Calculated properties

r2SCAN+rVV10 gives a wurtzite Al0.67Sc0.33N(0001) capacitor with short-circuited Pt(111) electrodes (8 cation planes thick, ordered alloy with zigzag chains of the rarer cation, fcc Pt strained to fit the film, single domain, with 1/3 F added for each outermost cation at its top interface, polarized toward the top interface, at the interface that the polarization points away from) (remark: not checked against measurements) a 2D density of N(film)···Pt(electrode) close contacts of 10.9 per nm², a minimum distance between N in the film and Pt in the electrode of 2.09 Å, an interatomic distance averaged over N(film)···Pt(electrode) contacts of 2.13 Å, a 2D density of Sc(film)···Pt(electrode) close contacts of 14.5 per nm², a minimum distance between Sc in the film and Pt in the electrode of 2.64 Å and an interatomic distance averaged over Sc(film)···Pt(electrode) contacts of 3.30 Å.

HISS predicts that interstitial oxygen near the interface between amorphous HfO2 and the underlying amorphous SiO2 (1.3 Å into the amorphous HfO2 from interface 1, bonded to 3 Hf at charge +1, bonded to 1 Hf + 1 Si at charge -2, Fermi level at the VBM of amorphous HfO2, against O2 molecules) (remark: one site in one model; the defect moves or rebonds away from this site; not checked against measurements) has an E_f (q = +1) of 0.67 eV and an E_f (q = 0) of 1.39 eV.

r2SCAN with HSE06 band edges gives the Co interstitial in hafnium zirconate in P-1 (chemically ordered alloy) (remark: a lower state may be missing; such peaks were too low in GaN) a PL peak position for radiative hole capture by the +1 charge state of 1.90 eV.

ωB97M-V/SMD//B3LYP-D4 gives Si(OH)3-OSi(CH3)3 (a model compound for silanized oxides or low-k films) undergoing Si–O cleavage by HF2⁻ in aqueous medium (3 extra explicit H2O, [etchant] = 1 M, associative pathway) (remark: this method missed its lab check; in ωB97M-V/SMD it lies below a neighboring minimum, so is no barrier from that side) a Gibbs free energy of TS2 (Si–O bond cleavage) relative to the separated reactants at 25 °C of 36.5 kJ/mol.

r2SCAN+rVV10 gives the etch step *Ga + *OH + HCl(g) + H2O(g) → *Ga-Cl + H2O(g) + H2O(g) (HCl turning OH into H2O, with H2O as the proton's relay, with its Cl going to Ga) on a-InGaZnO4 with 6.9 OH/nm² (1.16 nm² slab cell) (remark: not checked against measurements; a higher saddle may lie on the way; no saddle was found; one patch of a glass that a learned potential made; the barrier from the intact adsorbed state is unknown; the surface is metastable, as it has a lower form) an overall barrier including desorption (largest rise from any state to a later one) of 1.24 eV.

optB88-vdW//rev-vdW-DF2 predicts that the reaction Mo(C6H6)2* + O* → Mo(cyclo[CCHCHCHCHCH])(C6H6)* + OH* on Mo(321) (remark: this method puts whole depositions too far uphill; an adsorbate's ring lies on the surface, and has nearly left its metal) has a ΔE_rxn (species adsorbed separately) of 0.09 eV.

HSE06 ΔSCF on r2SCAN+rVV10 geometries gives a surface Zn atom (bonded to 4 O; 1.3 Å below the adsorbate-free surface's top heavy atom; one of 3 alike) beside reacted AlMe3 (split into C2H6Al (on O) and CH3 (on Zn)) on hydroxylated w-ZnO(0001) with a bridging OH coverage of 5.6 nm⁻² (adsorbed at a surface density of 0.92 × 10¹⁴ per cm²) (remark: its lab check passed, but had no case like this; the slab has an unscreened polarization field; the slab's own field lowers the top's lines by roughly 0.2 eV against the substrate's; its calibration, in a metal, may not carry over; other products may be lower) a binding energy Eb of the zinc 2p3/2 level with respect to the vacuum level of the surface without adsorbates (calibrated to one measured line) of 1024.43 eV.

r2SCAN+rVV10 gives the band of the antisymmetric C-H stretch of CH3 bonded to Ga (4 modes per cell) at the reacting site after the step Hf-O-H* + GaMe3 → Hf-O-GaMe2* + CH4 (earlier: HfCl4 binds at O-H and loses Cl as HCl, then H2O replaces the grafted group's Cl with OH, releasing HCl (three times)) on α-cristobalite SiO2(101) surface with 4.9 single silanol groups per nm² (1.6 nm² per periodic cell) (remark: such values missed their lab check in r2SCAN+rVV10; the product may have lower forms) a minimum harmonic wavenumber among the band's modes of 3101 cm⁻¹ and a position of the band's highest-lying mode in the harmonic approximation of 3117 cm⁻¹.

HSE06 predicts that Be incorporated on the Ga sublattice next to Cl incorporated on the O sublattice in monoclinic gallium sesquioxide (lowest-energy structure taken separately for each charge) (remark: the supercell may bias an open shell's anisotropy; not checked against measurements) has a lowest principal value of the elastic dipole tensor for q = +1, EF = E_VBM (positive = expansive) of 1.3 eV, an intermediate principal value of the elastic dipole tensor (positive = expansive) for charge state +1, Fermi level at the VBM of 3.1 eV and a largest eigenvalue of the defect force-dipole tensor at charge +1, with the Fermi level at the valence band edge (positive when the defect expands the lattice) of 6.7 eV.

r2SCAN on HSE06 geometries gives vanadium incorporated on the Ti sublattice in rutile titanium(IV) oxide (charge 0, spin 1/2, about C2v symmetry, nucleus: O with 3 Ti at 1.93 to 2.00 Å, 5.45 Å from the atom with the most spin, mean of 4 alike) (remark: its structure isn't quite that of the measured centre; in a test radical the isotropic part was over 25% off the all-electron value) a ¹⁷O A_iso of -1.24 MHz and a ¹⁷O anisotropic HFCC A_aniso (A∥ = A_iso + 2A_aniso) of 0.00 MHz.

r2SCAN gives pentatungsten trisilicide in I4/mcm (W5Si3-type, (110)[001] shear, other stress components relaxed) a normal strain εn across the shear plane at γ = 21% of 3.2 %, a normal strain εn across the shear plane at γ = 24.5% of 4.3 %, a normal strain εn across the shear plane at γ = 25.5% of 4.8 %, a normal strain εn across the shear plane at γ = 26.2% of 5.1 %, a normal strain εn across the shear plane at γ = 27.1% of 5.7 % and a normal strain εn across the shear plane at γ = 28% of 11.9 %.

rev-vdW-DF2//r2SCAN+rVV10 gives the reaction HCl(g) → Cl(surface) + 1/2 H2(g) on Ir(100) slab, initially bare, with Cl surface coverage of 10.2 atoms per square nanometre (1.18 nm² slab cell) (remark: r2SCAN+rVV10 missed its lab check) a ΔEr averaged over coverage from 0 to this value of -0.84 eV.

r2SCAN ΔSCF on r2SCAN+rVV10 geometries gives an F atom (bonded to Si of the surface) of reacted NF3 (split into FN (on Ge and Si), F (on Si) and F (on Ge)) on bare Si0.5Ge0.5(100), with buckled dimers (p(2×2)) (coverage 0.82 per nm²) (remark: not checked against measurements; one random arrangement of the alloy; other products may be lower) a ΔBE(F 1s) vs. F bonded to N in NF3(g) of -4.44 eV, a F 1s binding-energy shift excluding final-state relaxation, relative to F bound to N in gaseous NF3 of -2.34 eV and a final-state effect on the F 1s core-electron binding energy shift from F bonded to N in gaseous NF3 of -2.10 eV.

ωB97M-V/SMD//B3LYP-D4 gives the first transition state in the aqueous cleavage of the Si-O bond of SiF-O at a corner of the prism Si6O9, on the edge between its two triangles, whose other corners bear H (a cluster model of SiO2) by water (helped by H3PO4) (3 further explicit waters, etchant at 1 mol/L, associative path; at this point: Si-O forms) a Si(central)–O(leaving) Wiberg index of 0.70, an IAO charge on the central Si atom of 1.97 e, an intrinsic atomic orbital (IAO) charge of the departing oxygen of -1.00 e and a Si-O WBO (bond being formed) of 0.20.

r2SCAN on HSE06 geometries predicts that C incorporated on the O sublattice next to Y incorporated on the Hf sublattice in ferroelectric orthorhombic hafnium(IV) oxide (charge 0, spin 1/2, on the O site with 4 Hf at a mean 2.18 Å, about C1 symmetry, nucleus: Hf with 6 O at 2.06 to 2.24 Å and 1 C at 2.38 Å, 2.38 Å from the atom with the most spin) (remark: the electron may be partly the host's own; the isotropic part lacks core polarization) has a Hf-177 isotropic HFCC of 65.5 MHz and an axial part (A∥ − A_iso)/2 of the ¹⁷⁷Hf hyperfine tensor of 6.41 MHz.

CCSD(T)//ωB97X-D3(BJ) predicts that gaseous InH(NMe2)2 (name: bis(dimethylamido)hydridoindium) (remark: not checked against measurements) has a first vertical ionization energy of 7.51 eV, an adiabatic IE of 7.21 eV, an adiabatic electron affinity of 0.58 eV and a vertical detachment energy of the anion of 1.54 eV.

PW6B95-D3(BJ)//ωB97X-D3(BJ) gives the ligand-exchange pathway from Rh(CH3)Cl2 + Al(CH3)3 to Rh(CH3)2Cl + Al(CH3)2Cl in the gas phase (remark: not checked against measurements) an enthalpy change of the reaction at 298 K of -107.6 kJ/mol.

r2SCAN+rVV10 predicts that a shorted FeCAP made of (001)-oriented Pca21 Hf0.5Zr0.5O2 and (111)-oriented, titanium-terminated TiN electrodes (8 cation planes thick, ordered alloy, rock-salt TiN strained to fit the film, abrupt single-domain model, polarization counted from cubic fluorite, with 1/2 O added and 1/2 H added for each outermost cation at its top interface, polarized away from the top interface) (remark: not checked against measurements; the film became distorted at an interface; the reference film became distorted at an interface; includes any change in the interface's reconstruction) has a ΔE (stoichiometric to hydroxylated interface, O2 and H2 references, 0 K, uncorrected) of -6.00 eV per OH added.

r2SCAN predicts that a near-interface Hf-O bond (regular, non-defective) in the HfO2/Si(001) stack (1.7 Å into the amorphous HfO2 from interface 1, the upper (001) face of Si against HfO2, total charge 0, reaction: Hf-O + NH3 → Hf-NH2 + H-O) (remark: one path at one site in one model; the bonds that change differ from those named; not checked against measurements) has an EIS − E(site⁰) − E(NH3, gas) of 0.98 eV, a relative energy of the transition state (zero: separated neutral site and NH3 gas molecule) of 2.48 eV and an energy change from the isolated neutral site and gaseous NH3 to the final state of 2.01 eV.

ωB97M-V/SMD//B3LYP-D4 predicts that the cleavage of the Ge–Si bond by aqueous HF2⁻ in the Ge(OH)F2-SiH3 cluster model of SiGe (3 extra explicit H2O, [etchant] = 1 M, associative pathway) (remark: this method missed its lab check) has a ΔG(separated reactants → reactant complex) at 25 °C of 17.4 kJ/mol, a free-energy difference at 25 °C (first intermediate, an adduct, minus separated reactants) of -2.3 kJ/mol, a G(INT2, adduct) − G(separated reactants) at 25 °C of 35.1 kJ/mol, a ΔG(isolated reactants → TS3) at 25 °C with Ge-Si bond breaking and H transfer in TS3 of 147.1 kJ/mol and a Gibbs free energy of the product complex relative to the separated reactants at 25 °C of -32.1 kJ/mol.

r2SCAN on HSE06 geometries predicts that Cr incorporated on the Ti sublattice in tetragonal strontium titanium trioxide (charge 0, spin 1, about C1 symmetry, nucleus: Cr with 6 O at 1.80 to 2.01 Å, part of the defect and with the most spin) (remark: some of the distortion may be the host's own) has a site spin magnetisation (Voronoi-cell integration) of 1.871 electrons.

transition-state theory on HSE06//r2SCAN+rVV10 gives a single Mg atom adsorbed on Si(111) with a monolayer of H (one atop each top-layer Si atom) (remark: the same calculation in r2SCAN+rVV10 missed its lab check on barriers; the prefactor is assumed, and may be tenfold off; only a scale, as the barrier is under 3 kT) a surface-diffusion hop rate per path, lowest-barrier direction, 25 °C of 5.3e+12 s⁻¹, a surface-diffusion hop rate per path, lowest-barrier direction, 100 °C of 6.9e+12 s⁻¹, a surface-diffusion hop rate per path, lowest-barrier direction, 250 °C of 1e+13 s⁻¹ and a surface-diffusion hop rate per path, lowest-barrier direction, 400 °C of 1.3e+13 s⁻¹.

PBEsol ΔSCF on r2SCAN+rVV10 geometries predicts that a C atom (bonded to N and 3 C) of intact adsorbed tBuNHNH2 on adsorbate-free Cu(111) (adsorbed at a surface density of 1.14 × 10¹⁴ per cm²) (remark: not checked against measurements; the hole is probably overscreened in this small cell) has a core-level C 1s binding-energy shift (relative to C bonded to N and 3 C in gaseous tBuNHNH2, after adding the adsorbate-free surface's work function) of 0.47 eV.

HSE06 on r2SCAN geometries gives an In atom (bonded to 5 O; 2.52 Å from the defect) at an O vacancy holding two H (charge +2; as one H on metal and a hydroxyl; the missing O was bonded to 2 In and 1 Ga; nearest metals Ga at 1.9 Å, In at 2.7 Å, Ga at 3.0 Å, Ga at 3.2 Å and In at 3.4 Å) in In-Ga-O in the amorphous phase (In:Ga at. ratio 1:2) (remark: such values missed their lab check, which had only other elements; a learned potential made the glass) a ¹¹⁵In quadrupole coupling C_Q (eQV_zz/h) of -173 MHz.